amorphous InGaZnO4 quenched at 270 K/ps, 9 O atoms (those within 4 Å of the defect) at an O vacancy (charge +2; the missing O was bonded to 1 In, 1 Ga and 1 Zn; nearest metals Ga at 1.7 Å, Zn at 2.4 Å, In at 2.9 Å, Zn at 3.1 Å and In at 3.6 Å) by r²SCAN (remark: not checked against measurements; a learned potential made the glass; the structure isn't a minimum in HSE06; without the cell's charged background, about 0.2 eV higher per unit of positive charge) -> mean initial-state O 1s binding-energy shift (relative to the same atoms without the defect) 0.05 eV